Calculated properties

Compound & System & Method & d$_{min}$(N_molecule–Ta_surface) [Å] & Maximum fractional increase in the molecule's Si-N bond length upon adsorption [%] & Bader charge of the adsorbate [e] \\
\hline
bare Ta(110) & (dimethylamino)trimethylsilane adsorbed, 1.23 nm² cell & r2SCAN+rVV10 & 2.39 & 6 & -0.13 \\